Formula	Symmetry	Case	Theory	Result
Nb-doped WS2 (10^20.7 cm⁻³) grown at 1100 °C with an anion share of 0.8	-	-	VASP (PBEsol)	log10 of the free hole concentration p in cm⁻³ 20.70; dopant supersaturation -0.184 eV
BaZrN2(001) surface	P4/nmm, No. 129	-	r2SCAN+rVV10	ionization energy 2.31 eV
Ca3Sb2	Pnma, No. 62	interstitial hydrogen (H_i)	r2SCAN+rVV10, against HSE06's band edges	defect donor level below the conduction band edge 1.22 eV; interstitial hydrogen acceptor energy EA − EV 0.32 eV; depth of the defect's deepest level from the nearer band edge 0.32 eV
Li4TeCl2	Fddd, No. 70	-	r2SCAN+D4	computed band gap 4.18 eV
Li4Ca3O5	R-3m, No. 166	-	BEEF-vdW	mass density 2.77 g/cc
stannite Cu2HgGeS4	I-42m, No. 121	-	r2SCAN	ΔEf -0.37 eV per atom
Ca2YMg4Ge4	Immm	(110) surface	r2SCAN	γ_surf 0.89 J/m2
Tl3TaSe4	I-43m, No. 217	-	r2SCAN	total magnetic moment per atom 0.00 Bohr magnetons per atom